First-principles data

gaseous AuMe(CNMe) (name: methyl(methyl isocyanide)gold) was studied in ωB97X-D3(BJ), where its zero-point energy equals 2.277 eV.
SiI3N(CH3)2 adsorbate on the silicon-terminated (111) face of TiSi2 in the C54 structure was studied in optB88-vdW//rev-vdW-DF2 (remark: the same calculation in rev-vdW-DF2 missed its lab check), where its adsorption energy (negative if bound) equals -1.01 eV and its formation energy (against CH4(g), NH3(g), SiH4(g), HI(g) and H2(g)) equals -1.77 eV.
Within LDA on r2SCAN+rVV10 geometries, an unsupported 8-cation-layer (011) slab cleaved from ferroelectric o-Hf0.5Zr0.5O2 (Pca21) (polar along c, Hf and Zr ordered in alternate layers, positive face with 1 adsorbed H2O minus 1 H⁺, negative face with 1 adsorbed H2O plus 1 H⁺, all per 37 Å²) (remark: not checked against measurements) is found to have a surface energy (mean of both faces, relative to the crystal and free H2O at 0 K) of 0.83 J/m2, an energy relative to the bulk monoclinic (P21/c) phase and free H2O at 0 K of 285.2 meV per cation and an energy of the crystal that it was cut from relative to the bulk monoclinic (P21/c) phase of 43.3 meV per cation.
Within r2SCAN+rVV10, the etch step (*O)2(*SiH)SiH + F2(g) → (*O)(*SiH)SiHF + *OF (F2 breaking the Si-O back bond; O inserted in two of its back bonds) on dimerized Si(100)-(2×1) with one terminal Si-H bond per dimer atom (simulation box with 1.18 nm² in-plane area) is found to have a length of the new Si-F bond in the product of 1.59 Å and a length of the new O-F bond in the product of 1.50 Å.
Within HSE06 ΔSCF on r2SCAN geometries, an O atom (neighbours Zn at 1.93 Å (which has 4 O), Zn at 1.98 Å (5 O), Ga at 2.07 Å (6 O), In at 2.11 Å (6 O)) in a-InGaZnO4 cooled at a rate of 270 × 10¹² K/s (quenched sample no. 1, free of defects) (remark: not checked against measurements; a learned potential made the glass) is found to have a core-level O 1s binding-energy shift (relative to its element's mean in the defect-free film) of 0.56 eV.
Within GGA-PBEsol, randomly distributed O_C substitutional defects in TiC (No. 225) (concentration 24% on the carbon sublattice, 12.0 per 100 sites overall) is found to have a root-mean-square displacement of the atoms from their lattice sites of 0.05 Å and a largest principal strain against the perfect crystal at equal volume (in any cell, uncertain by up to 2 points) of 0.1 %.
An In atom (with a share of the trapped electrons; neighbours O at 2.07, 2.13, 2.14 and 2.40 Å; nearest metal In at 2.85 Å; 2.9 Å from the defect) at interstitial H (charge -1; as a hydroxyl; nearest metals In at 2.7 Å, In at 2.8 Å, In at 2.9 Å, In at 3.0 Å and In at 3.1 Å) in amorphous In2O3 was studied in r²SCAN (remark: not checked against measurements; a learned potential made the glass; it may ionize in a larger cell; metals trap two of the electrons, and in HSE06 such forms are almost never as stable as charge +1; without the cell's charged background, about 0.2 eV higher per unit of positive charge; with the core hole its sign may differ), where its initial-state In 1s binding-energy shift (relative to its element's mean in the defect-free film) equals 0.32 eV and its initial-state In 1s binding-energy shift (relative to the same atom without the defect) equals 0.20 eV.
Co on In's site in zinc-blende InAs (F-43m) (with the pure elements as reservoirs) was studied in r2SCAN+rVV10 with HSE06 band edges (remark: not checked against measurements), where its formation energy with Fermi level in mid gap equals 1.77 eV and its most stable charge with Fermi level in mid gap equals -1 e.
gaseous ZnMe(SMe) (name: (methanethiolato)(methyl)zinc) was studied in binary-encounter-Bethe (BEB) theory on Hartree-Fock orbitals with an ωB97M-V threshold (remark: not checked against measurements), where its peak total electron-impact ionization cross section equals 12.6 Å² and its electron energy at the peak of the ionization cross section equals 70 eV.
Within CCSD(T)//ωB97X-D3(BJ), the gas-phase dissociative ionization e⁻ + 1,4-C6H4(NH2)2 → C6H7N2 (SMILES [NH]c1ccc(N)cc1) + H⁺ + 2 e⁻ (parent molecule: 1,4-diaminobenzene) is found to have a thermochemical threshold energy at 0 K of 17.28 eV.
splitting of CHCHO* into co-products HCO* and CH* on the (111) face of nickel was studied in harmonic transition-state theory on r2SCAN+rVV10//rev-vdW-DF2 (remark: the same calculation in rev-vdW-DF2 missed its lab check on barriers), where its log10 of the forward rate constant in s⁻¹ (200 °C) equals 3.4, its log10 of the forward rate constant in s⁻¹ (300 °C) equals 5.0, its log10 of the forward rate constant in s⁻¹ (400 °C) equals 6.2 and its log10 of the backward rate constant in s⁻¹ (300 °C, per site at unit coverages) equals 8.1.
The reaction H(g) → H(surface) on otherwise bare NiSi(010) slab (Pnma, with b the smallest lattice parameter) carrying 21.3 H adatoms per nm² (periodic surface cell, 1.13 nm² in area) was studied in RPBE//r2SCAN+rVV10 (remark: not checked against measurements; a rebuilt layer, which a real surface needn't reach; the starting surface has a lower form), where its mean reaction energy (from zero up to this coverage) equals -2.32 eV.
hydrogen atom transfer from adsorbed 1,3-cyclohexadiene to the Ru(10-11) surface to leave the adsorbed CH2CHCHCHCHCH ring (chd: 1,3-cyclohexadiene) was studied in RPBE//rev-vdW-DF2 (remark: the top lies below the separated reactants or products), where its activation barrier from the adsorbed reactant equals -0.15 eV and its energy of the transition state relative to the gas-phase reactant equals -1.04 eV.
Within PBE0-D3(BJ) on r2SCAN+rVV10 geometries, the reaction Si-N + HF → Si-F + H-N of one molecule with one Si-N bond in a-Si4O5N2 (one representative scissile bond of 1.71 Å making angles of 113° and 119° at N, first shells: 1 O and 3 N around the attacked Si, 3 Si around the leaving N) (remark: a learned potential made the glass; the attacked bond doesn't fully break) is found to have a theoretical gap of the cell at Γ (at the transition state) of 6.61 eV and a theoretical gap of the cell at Γ (in the product) of 6.41 eV.
the fcc Cu(111) / D513 Ni2Al3(11-20) junction (from bottom to top, 12:2 cell coincidence, strain no more than 2.8%, close-packed rows aligned) was studied in GGA-PBEsol (remark: the same calculation in r2SCAN missed its lab check; an idealized interface), where its work of adhesion (between the lower Cu and the upper Ni2Al3) equals 3.12 J/m².
Ag diffusion by exchange with a vacancy in MoSi2 (No. 139) (Mo-site substitutional–vacancy pair, vacancy also on the Mo site) was studied in RPBE on r2SCAN geometries (remark: not checked against measurements; may not be converged with the cell's size), where its solute-vacancy binding energy (positive if they attract) equals 0.32 eV.
Within PBE0-D3(BJ) on r2SCAN+rVV10 geometries, the reaction Mg-O + H2O → Mg-OH + H-O of one molecule with one Mg-O bond in amorphous MgSiO3 (at one 2.35 Å bond picked as typical, with the attacked Mg bonded to 6 O, and the leaving O to 1 Si and 3 Mg at angles of 79°, 113° and 126° to the bond) (remark: a learned potential made the glass) is found to have a theoretical gap of the cell at Γ (before the molecule comes) of 6.43 eV.
the gas-phase reaction ZrBr3 → ZrBr2 + Br was studied in a collision-limit estimate on r2SCAN-D4//PBE0-D3(BJ) with Lindemann falloff (remark: not checked against measurements; a ground state's spin is unsure), where its log10 of an upper bound on the rate constant in s⁻¹ (300 °C, in 100 Pa of N2) equals -26.4.
Within r2SCAN + T-matrix and Boltzmann transport, the O vacancy in alpha-BeO (q = +2, without phonon-carrier scattering, orientational average) (remark: this method missed its lab check on dopants that give free carriers; the defect's scattering is probably a little low; a lower structure may have been missed; this charge state may not be the stable one) is found to have a lattice thermal conductivity at 300 K (1e17 defects/cm³) of 353 W/(m K), a lattice thermal conductivity at 300 K (1e18 defects/cm³) of 347 W/(m K), a lattice thermal conductivity at 300 K (1e19 defects/cm³) of 302 W/(m K), a lattice thermal conductivity at 300 K (1e20 defects/cm³) of 158 W/(m K) and a lattice thermal conductivity at 300 K (1e21 defects/cm³) of 51.3 W/(m K).
Within r²SCAN, slip by 1/2[1-10] on (110) in Ge (Fd-3m) (remark: not checked against measurements) is found to have a unstable stacking fault energy (relaxed only along the normal) of 1707 mJ/m², a fraction of the slip at the energy's maximum (relaxed only along the normal) of 0.5 and a greatest restoring stress (relaxed only along the normal) of 14.54 GPa.
Within rev-vdW-DF2//r2SCAN+rVV10, MoO2Cl2 adsorbed on a full inhibitor layer of 3-hexyne (bound by hexyne + H* → C6H11*; 2.7 per nm²), less one molecule per cell, on native oxide of molybdenum, modeled as amorphous MoO3 with 4.1 OH per nm² (1.46 nm² of surface per supercell) (remark: not checked against measurements; one patch of a glass that a learned potential made) is found to have a molecular adsorption energy (negative if bound) of -0.56 eV.
atomic O adsorbed on Mo(110) precovered with 4.6 O per nm² (1.75 nm² cell) was studied in rev-vdW-DF2, where its shortest bond from adsorbate O to surface Mo equals 2.03 Å.
Within ωB97X-D3(BJ), gaseous SiMe3(SMe)⁺ (doublet, cation of: (methanethiolato)trimethylsilane) is found to have a Si-C distance (center to ligand) of 1.851 Å, a Si-S distance of 2.282 Å, a smallest C-Si-C angle of 115 degrees, a largest C-Si-C angle of 116 degrees, a smallest C-Si-S angle of 101 degrees and a largest C-Si-S angle of 104 degrees.
the reaction CH2CNHC* → CH2CNC* + H* on Rh(111) was studied in optB88-vdW//rev-vdW-DF2 (remark: not checked against measurements), where its reaction energy (each species adsorbed separately) equals -0.01 eV.